the deprotonation of [WO2(C2H4NO2)(C2H5NO2)(OH)] to [WO3(C2H4NO2)(C2H5NO2)]⁻ and H⁺ in aqueous solution (ligand, in any protonation state: glycinate) was studied in ωB97M-V/SMD//B3LYP-D4 with 12 explicit outer waters plus a DLPNO-CCSD(T) correction found without them (remark: the same calculation in ωB97M-V/SMD missed its lab check; the method's mean absolute error on like measurements is 1.9 log units), where its ionisation constant pKa at 25 °C equals 1.3.